Simulation summary

* amorphous In-Ga-Zn oxide (In:Ga:Zn = 1:2:1), Ga atom (bonded to 6 O at 1.90 to 2.29 Å), defect-free, quenched sample 8: LAK on r2SCAN geometries (remark: such values missed their lab check; a learned potential made the glass) ⁷¹Ga quadrupole coupling C_Q (eQV_zz/h) 22.2 MHz